scandium hafnium nitride (ScHf5N4) (space group C2/m); DFT-LDA; net spin moment 0.00 μB/atom